{"formula": "CoRhAs6", "sg": "C2/m, #12", "xc": "r2SCAN meta-GGA", "mean atoms-in-molecules (AIM) charge on Co [e]": 0.16, "mean atoms-in-molecules (AIM) charge on Rh [e]": -0.14, "mean atoms-in-molecules (AIM) charge on As [e]": 0.00}
{"formula": "CoRh6Ir5", "sg": "Immm, #71", "xc": "r2SCAN meta-GGA", "mean atoms-in-molecules (AIM) charge on Co [e]": 0.51, "mean atoms-in-molecules (AIM) charge on Rh [e]": 0.04, "mean atoms-in-molecules (AIM) charge on Ir [e]": -0.15}
{"formula": "Mg12In3Ga", "sg": "P4/mmm", "xc": "r2SCAN meta-GGA", "mean atoms-in-molecules (AIM) charge on Mg [e]": 1.12, "mean atoms-in-molecules (AIM) charge on In [e]": -3.34, "mean atoms-in-molecules (AIM) charge on Ga [e]": -3.45}
{"formula": "NaNbO3 (phase Q)", "xc": "r2SCAN meta-GGA", "mean atoms-in-molecules (AIM) charge on Na [e]": 0.89, "mean atoms-in-molecules (AIM) charge on Nb [e]": 2.87, "mean atoms-in-molecules (AIM) charge on O [e]": -1.26}
{"formula": "Ti3Mo", "sg": "Fm-3m, #225", "xc": "r2SCAN meta-GGA", "mean atoms-in-molecules (AIM) charge on Ti [e]": 0.75, "mean atoms-in-molecules (AIM) charge on Mo [e]": -2.24}
{"formula": "La2Co3Si", "sg": "R-3m", "xc": "r2SCAN meta-GGA", "mean atoms-in-molecules (AIM) charge on La [e]": 1.07, "mean atoms-in-molecules (AIM) charge on Co [e]": -0.55, "mean atoms-in-molecules (AIM) charge on Si [e]": -0.50}
{"formula": "Tl3LaSm2S6", "sg": "C2/m, #12", "xc": "r2SCAN+rVV10", "mean atoms-in-molecules (AIM) charge on Tl [e]": 0.61, "mean atoms-in-molecules (AIM) charge on La [e]": 1.90, "mean atoms-in-molecules (AIM) charge on Sm [e]": 1.94, "mean atoms-in-molecules (AIM) charge on S [e]": -1.27}
{"formula": "Zr3Ag2Ga4", "sg": "C2/m, #12", "xc": "r2SCAN meta-GGA", "mean atoms-in-molecules (AIM) charge on Zr [e]": 1.36, "mean atoms-in-molecules (AIM) charge on Ag [e]": -0.90, "mean atoms-in-molecules (AIM) charge on Ga [e]": -0.58}